Calculated properties

additional Cl atom adsorbed on the Si-terminated (10-12) surface of TaSi2 carrying 5.2 preadsorbed Cl per nm² (periodic surface cell of 1.53 square nanometres) was studied in rev-vdW-DF2, where its d(Cl_ads–Si_surf), shortest equals 2.11 angstrom.

adsorbed atomic Cl on Si-terminated Mo3Si(110) precovered with 8.9 × 10¹⁴ O atoms/cm² (periodic surface cell of 1.35 square nanometres) was studied in rev-vdW-DF2 (remark: the surface itself rearranges; the layer has a lower arrangement that the search missed), where its d(Cl_ads–Si_surf), shortest equals 2.08 angstrom.